Calculated properties

| Crystal | Space group | Functional | Remark | Energy of mixing from HfZrO4 and HfSnO4 in the P21 structure [meV/atom] |
|---|---|---|---|---|
| Hf2ZrSnO8 | P1 | r²SCAN | doubtful: the cell and its end members may not have kept one structure | 16.13 |